First-principles data

At the SevenNet-0 (machine-learned potential) level, indium (110) (space group Im-3m, cubic) (thickness t = 5.4 Å) shows a surface energy of 0.2 J/m2. As measured, In (I4/mmm) has a mean surface energy of 0.63 J/m² (generally measured just below the melting point).

According to r2SCAN, ordered PdGe₀.₅Si₀.₅ (010) (space group Pmc2₁, orthorhombic) (thickness t = 12.6 Å) (remark: doubtful: it includes the strain energy of another functional's geometry) has a surface energy of 1.6 J/m2.